| Compound | Space group | System | Method | Remark | Result |
|---|---|---|---|---|---|
| GaS | - | ultrathin sheet | DFT-LDA | - | electron affinity (EA) 4.08 eV |
| monoclinic Ti₃CN₂ | C2/m | manganese at the titanium position (site 1 of 2), 1/15 substitution | DFT (PBEsol) | - | DOS near EF (about ±0.4 eV) 0.370 states/eV per atom; spin polarisation near the Fermi level 0.29 %; total spin moment ms of the cell 0.692 μB; highest spin magnetic moment among all atomic sites 0.803 μB |
| hexagonal Zr₃CN₂ | P6₃22 | - | DFT-LDA | doubtful: it includes the strain energy of another functional's geometry | mixing energy relative to ZrN and ZrC in the P63/mmc structure 11.65 meV per atom |
| rhombohedral Si₄Ge₃C | R3m | gallium at the silicon position (site 2 of 2), biaxial ε∥ = +3% on (111), doping level 1/16 | DFT (PBEsol) | doubtful | DOS near EF (about ±0.4 eV) 0.191 states/eV per atom |